Within r2SCAN, Va(As)^{×} (8-fold site) in RbZn4As3 (P4/mmm) (32-atom supercell, referenced to the pure elements) is found to have a defect formation enthalpy ΔHf of 1.97 eV.